| Compound | Space group | Theory | Result |
|---|---|---|---|
| KMg4P3O12 | Pnnm | r²SCAN | me* along a 0.49 m_0; electron effective mass along the c axis 0.49 m_0; electron effective mass along b 0.53 m_0 |
| ZnMnO3 | Pnma | r2SCAN+U | electron effective mass along b 1.3 m_0; me* along a 3.1 m_0; electron effective mass along the c axis 8.3 m_0 |